{"compound": "α-ZnP2O6", "space_group": "C2/c", "method": "r²SCANh", "ε_∞": 2.70, "frequency of the lowest-lying optic mode at the zone centre [cm^-1]": 101, "highest optical phonon frequency for q → 0 including the nonanalytic term [cm^-1]": 1360}
{"compound": "Fe4CoB2P", "space_group": "I4/mcm", "method": "r²SCAN", "ΔH_f [eV/atom]": -0.26}